Calculated properties

| crystal | system | functional | result |
|---|---|---|---|
| isolated neutral K–Br diatomic system | lowest electronic state identified | scalar-relativistic r2SCAN | energy of the highest occupied orbital at an internuclear distance of 1.1 Å -2.72 eV; energy of the highest occupied orbital at an internuclear distance of 1.2 Å -2.90 eV; energy of the highest occupied orbital at an internuclear distance of 1.3 Å -2.90 eV; energy of the highest occupied orbital at an internuclear distance of 1.4 Å -2.64 eV; energy of the highest occupied orbital at an internuclear distance of 1.5 Å -2.62 eV; energy of the highest occupied orbital at an internuclear distance of 1.6 Å -2.75 eV |
| isolated neutral Se–Cs diatomic system | lowest electronic state identified | scalar-relativistic r2SCAN | energy of the highest occupied orbital at an internuclear distance of 2.2 Å -3.91 eV; energy of the highest occupied orbital at an internuclear distance of 2.4 Å -4.58 eV; energy of the highest occupied orbital at an internuclear distance of 2.6 Å -4.31 eV |
| an isolated pair of neutral Fe and La atoms | lowest electronic state found | scalar-relativistic r2SCAN | energy of the highest occupied orbital at an internuclear distance of 0.7 Å -1.36 eV; energy of the highest occupied orbital at an internuclear distance of 0.8 Å -2.19 eV; energy of the highest occupied orbital at an internuclear distance of 0.9 Å -2.51 eV; energy of the highest occupied orbital at an internuclear distance of 1 Å -2.69 eV; energy of the highest occupied orbital at an internuclear distance of 1.1 Å -2.71 eV; energy of the highest occupied orbital at an internuclear distance of 1.2 Å -2.67 eV |
| an isolated pair of neutral Ga and Kr atoms | lowest electronic state found | scalar-relativistic r2SCAN | energy of the highest occupied orbital at an internuclear distance of 0.6 Å -3.45 eV; energy of the highest occupied orbital at an internuclear distance of 0.7 Å -2.37 eV; energy of the highest occupied orbital at an internuclear distance of 0.8 Å -2.27 eV; energy of the highest occupied orbital at an internuclear distance of 0.9 Å -2.26 eV; energy of the highest occupied orbital at an internuclear distance of 1 Å -2.29 eV; energy of the highest occupied orbital at an internuclear distance of 1.1 Å -2.33 eV |
| isolated neutral Be–K diatomic system | lowest electronic state identified | scalar-relativistic r2SCAN | energy of the highest occupied orbital at an internuclear distance of 0.07 Å -3.57 eV; energy of the highest occupied orbital at an internuclear distance of 0.1 Å -3.36 eV; energy of the highest occupied orbital at an internuclear distance of 0.125 Å -3.29 eV; energy of the highest occupied orbital at an internuclear distance of 0.15 Å -3.26 eV; energy of the highest occupied orbital at an internuclear distance of 0.2 Å -3.23 eV; energy of the highest occupied orbital at an internuclear distance of 0.25 Å -3.17 eV |
| isolated neutral Mn–Fe diatomic system | lowest electronic state identified | scalar-relativistic r2SCAN | energy of the highest occupied orbital at an internuclear distance of 1.1 Å -3.64 eV; energy of the highest occupied orbital at an internuclear distance of 1.2 Å -3.70 eV; energy of the highest occupied orbital at an internuclear distance of 1.3 Å -3.74 eV; energy of the highest occupied orbital at an internuclear distance of 1.4 Å -2.64 eV; energy of the highest occupied orbital at an internuclear distance of 1.5 Å -3.03 eV; energy of the highest occupied orbital at an internuclear distance of 1.6 Å -3.23 eV |
| isolated neutral Br–Os diatomic system | lowest electronic state identified | scalar-relativistic r2SCAN | energy of the highest occupied orbital at an internuclear distance of 1.4 Å -4.28 eV; energy of the highest occupied orbital at an internuclear distance of 1.5 Å -4.92 eV; energy of the highest occupied orbital at an internuclear distance of 1.6 Å -5.05 eV; energy of the highest occupied orbital at an internuclear distance of 1.8 Å -4.96 eV; energy of the highest occupied orbital at an internuclear distance of 2 Å -4.87 eV; energy of the highest occupied orbital at an internuclear distance of 2.2 Å -4.93 eV |
| isolated neutral H–Sb diatomic system | lowest electronic state identified | scalar-relativistic r2SCAN | energy of the highest occupied orbital at an internuclear distance of 0.05 Å -5.60 eV; energy of the highest occupied orbital at an internuclear distance of 0.07 Å -5.61 eV; energy of the highest occupied orbital at an internuclear distance of 0.1 Å -5.66 eV; energy of the highest occupied orbital at an internuclear distance of 0.125 Å -5.69 eV; energy of the highest occupied orbital at an internuclear distance of 0.15 Å -5.69 eV; energy of the highest occupied orbital at an internuclear distance of 0.2 Å -5.72 eV |
| isolated neutral Rb–Sr diatomic system | lowest electronic state identified | scalar-relativistic r2SCAN | energy of the highest occupied orbital at an internuclear distance of 0.3 Å -3.96 eV; energy of the highest occupied orbital at an internuclear distance of 0.35 Å -5.03 eV; energy of the highest occupied orbital at an internuclear distance of 0.4 Å -4.56 eV; energy of the highest occupied orbital at an internuclear distance of 0.45 Å -4.16 eV; energy of the highest occupied orbital at an internuclear distance of 0.5 Å -2.97 eV; energy of the highest occupied orbital at an internuclear distance of 0.6 Å -2.90 eV |
| isolated neutral P–W diatomic system | lowest electronic state identified | scalar-relativistic r2SCAN | energy of the highest occupied orbital at an internuclear distance of 0.25 Å -5.35 eV; energy of the highest occupied orbital at an internuclear distance of 0.3 Å -3.68 eV; energy of the highest occupied orbital at an internuclear distance of 0.35 Å -3.02 eV; energy of the highest occupied orbital at an internuclear distance of 0.4 Å -3.25 eV; energy of the highest occupied orbital at an internuclear distance of 0.45 Å -4.31 eV; energy of the highest occupied orbital at an internuclear distance of 0.5 Å -4.31 eV |
| isolated neutral H–Pb diatomic system | lowest electronic state identified | scalar-relativistic r2SCAN | energy of the highest occupied orbital at an internuclear distance of 0.3 Å -5.38 eV; energy of the highest occupied orbital at an internuclear distance of 0.35 Å -5.34 eV; energy of the highest occupied orbital at an internuclear distance of 0.4 Å -5.31 eV; energy of the highest occupied orbital at an internuclear distance of 0.45 Å -5.30 eV; energy of the highest occupied orbital at an internuclear distance of 0.5 Å -5.28 eV; energy of the highest occupied orbital at an internuclear distance of 0.6 Å -5.23 eV |
| isolated neutral He–Si diatomic system | lowest electronic state identified | scalar-relativistic r2SCAN | energy of the highest occupied orbital at an internuclear distance of 1.2 Å -5.18 eV; energy of the highest occupied orbital at an internuclear distance of 1.3 Å -5.08 eV; energy of the highest occupied orbital at an internuclear distance of 1.4 Å -5.00 eV; energy of the highest occupied orbital at an internuclear distance of 1.5 Å -4.93 eV; energy of the highest occupied orbital at an internuclear distance of 1.6 Å -4.88 eV; energy of the highest occupied orbital at an internuclear distance of 1.8 Å -4.83 eV |
| isolated neutral As–Tc diatomic system | lowest electronic state identified | scalar-relativistic r2SCAN | energy of the highest occupied orbital at an internuclear distance of 2.2 Å -4.18 eV |
| isolated neutral Co–Pt diatomic system | lowest electronic state identified | scalar-relativistic r2SCAN | energy of the highest occupied orbital at an internuclear distance of 1.4 Å -4.36 eV; energy of the highest occupied orbital at an internuclear distance of 1.5 Å -4.28 eV; energy of the highest occupied orbital at an internuclear distance of 1.6 Å -3.76 eV; energy of the highest occupied orbital at an internuclear distance of 1.8 Å -3.89 eV; energy of the highest occupied orbital at an internuclear distance of 2 Å -4.25 eV |
| isolated neutral B–Zn diatomic system | lowest electronic state identified | scalar-relativistic r2SCAN | energy of the highest occupied orbital at an internuclear distance of 1.4 Å -5.25 eV; energy of the highest occupied orbital at an internuclear distance of 1.5 Å -5.09 eV; energy of the highest occupied orbital at an internuclear distance of 1.6 Å -4.95 eV; energy of the highest occupied orbital at an internuclear distance of 1.8 Å -4.87 eV; energy of the highest occupied orbital at an internuclear distance of 2 Å -4.66 eV |
| isolated neutral Sn–Ba diatomic system | lowest electronic state identified | scalar-relativistic r2SCAN | energy of the highest occupied orbital at an internuclear distance of 1.4 Å -3.82 eV; energy of the highest occupied orbital at an internuclear distance of 1.5 Å -3.76 eV; energy of the highest occupied orbital at an internuclear distance of 1.6 Å -3.70 eV; energy of the highest occupied orbital at an internuclear distance of 1.8 Å -3.54 eV; energy of the highest occupied orbital at an internuclear distance of 2 Å -3.35 eV; energy of the highest occupied orbital at an internuclear distance of 2.2 Å -3.15 eV |